| Formula | Symmetry | Case | Method | Remark | Result |
|---|---|---|---|---|---|
| HfTiSi2 | Pmc21 | - | GGA-PBE | - | formation energy per atom -0.77 eV atom⁻¹ |
| ordered Sn0.5Si0.5C | R3m | - | GGA-PBE | - | elastic constant C44 97.99 GPa |
| HfTi3CN3 | R3m | - | r²SCAN | doubtful: it includes the strain energy of another functional's geometry | formation energy per atom -1.71 eV atom⁻¹ |
| Mg2Zn2SiGeO8 | Imm2 | - | GGA-PBEsol | - | electron effective mass m* 0.30 m₀ |
| In3PAsSb | Imm2 | (010) surface, 6.5 Å film | GGA-PBE | doubtful: it includes the strain energy of another functional's geometry | surface energy per unit area 0.45 J/m^2 |
| In2CS | R3m | (11-20) surface, 3.8 Å film | GGA-PBE | - | IP 5.16 eV |
| Ga2NP | P3m1 | (11-20) surface, 7.0 Å film | GGA-PBEsol | - | surface energy per unit area 0.42 J/m^2 |
| Ga2NAs(11-20) slab | R3m | 3.6 Å film | GGA-PBEsol | - | mean NN distance 1.991 Å; film thickness t from the outermost nuclear positions 2.841 Å; smallest interatomic separation 1.854 Å |
| LiPd | P-6m2 | (11-20) surface, 5.5 Å film | GGA-PBE | doubtful: it includes the strain energy of another functional's geometry | surface energy per unit area 1.13 J/m^2 |
| WTe2 | Pmn21 | Cl substituting for Te (site 3 of 4), 1 in 16 | PBE+D3(BJ) | - | ΔE_sub -0.19 eV |
| Al3InAsSb3 | R3m | Hg on the In site (Hg_In), 1 in 4 | r2SCAN+rVV10 | doubtful: the moment doesn't fit the electron count, so bands are partly filled on this k-mesh | total magnetization of the cell 0.556 μB; maximum site-projected spin moment 0.071 μB |
| GaBP2(11-20) slab | P3m1 | 3.5 Å film | LDA | - | E_vac − E_CBM 4.47 eV |